## gaseous Os(OH)4, name: tetrahydroxoosmium
ωB97M-V without VV10//ωB97X-D3(BJ) results
remark: not checked against measurements; a ground state's spin is unsure
static electronic polarizability (αxx + αyy + αzz)/3: 9.47 Å³

## gaseous Hf(OMe)4(OH2), name: aquatetramethoxohafnium
ωB97M-V without VV10//ωB97X-D3(BJ) results
remark: not checked against measurements
static electronic polarizability (αxx + αyy + αzz)/3: 17.6 Å³

## gaseous BaI2, name: barium diiodide
ωB97M-V without VV10//ωB97X-D3(BJ) results
remark: not checked against measurements
static electronic polarizability (αxx + αyy + αzz)/3: 17.3 Å³

## gaseous SiH2Cl, name: chlorosilyl radical
ωB97M-V without VV10//ωB97X-D3(BJ) results
remark: not checked against measurements
static electronic polarizability (αxx + αyy + αzz)/3: 6.79 Å³

## gaseous SeH(OtBu), name: (tert-butoxo)hydridoselenium
ωB97M-V without VV10//ωB97X-D3(BJ) results
remark: not checked against measurements
static electronic polarizability (αxx + αyy + αzz)/3: 12.5 Å³

## gaseous SbHBr, name: bromohydridoantimony
ωB97M-V without VV10//ωB97X-D3(BJ) results
remark: not checked against measurements
static electronic polarizability (αxx + αyy + αzz)/3: 9.82 Å³

## gaseous Ni(OMe)2, name: dimethoxonickel
ωB97M-V without VV10//ωB97X-D3(BJ) results
remark: not checked against measurements
static electronic polarizability (αxx + αyy + αzz)/3: 10.0 Å³

## gaseous GaMe(PH3), name: methyl(phosphine)gallium
ωB97M-V without VV10//ωB97X-D3(BJ) results
remark: not checked against measurements
static electronic polarizability (αxx + αyy + αzz)/3: 13.1 Å³

## gaseous Co(MeCp)H, name: hydrido(methylcyclopentadienyl)cobalt
ωB97M-V without VV10//ωB97X-D3(BJ) results
remark: not checked against measurements
static electronic polarizability (αxx + αyy + αzz)/3: 14.1 Å³

## gaseous ZnEt(OtBu), name: (tert-butoxo)(ethyl)zinc
ωB97M-V without VV10//ωB97X-D3(BJ) results
remark: not checked against measurements
static electronic polarizability (αxx + αyy + αzz)/3: 15.7 Å³

## gaseous [NbCl5]2, name: niobium pentachloride dimer
ωB97M-V without VV10//ωB97X-D3(BJ) results
remark: not checked against measurements
static electronic polarizability (αxx + αyy + αzz)/3: 35.2 Å³

## gaseous HfCl(OEt), name: chloro(ethoxo)hafnium
ωB97M-V without VV10//ωB97X-D3(BJ) results
remark: not checked against measurements; the spin-orbit correction may lower a closed shell slightly too much
static electronic polarizability (αxx + αyy + αzz)/3: 16.2 Å³

## gaseous BiF5, name: bismuth pentafluoride
ωB97M-V without VV10//ωB97X-D3(BJ) results
remark: not checked against measurements
static electronic polarizability (αxx + αyy + αzz)/3: 6.64 Å³

## gaseous RhO, name: rhodium monoxide
ωB97M-V without VV10//ωB97X-D3(BJ) results
remark: not checked against measurements
static electronic polarizability (αxx + αyy + αzz)/3: 5.60 Å³

## gaseous Hf(OiPr)4, name: tetraisopropoxohafnium
ωB97M-V without VV10//ωB97X-D3(BJ) results
remark: not checked against measurements
static electronic polarizability (αxx + αyy + αzz)/3: 30.9 Å³

## gaseous Ta(CH2Ph)Cl4, name: (benzyl)tetrachlorotantalum
ωB97M-V without VV10//ωB97X-D3(BJ) results
remark: not checked against measurements
static electronic polarizability (αxx + αyy + αzz)/3: 27.0 Å³